{"formula": "non-crystalline Hf2Si2O5N2", "case": "reaction Hf-O + HBr → Hf-Br + H-O of one molecule with one Hf-O bond, at one 2.01 Å bond picked for a low transition state, with the attacked Hf bonded to 5 O and 1 N, and the leaving O to 1 Si and 2 Hf at angles of 94° and 162° to the bond, in the product", "xc": "r2SCAN+rVV10", "remark": "a learned potential made the glass; other bonds change too; the molecule falls apart with no barrier", "Bader charge of the attacked Hf [e]": 2.58, "Bader charge of the leaving O [e]": -1.47, "Bader charge of the molecule's Br [e]": -0.61, "Bader charge of the transferred H [e]": 0.65}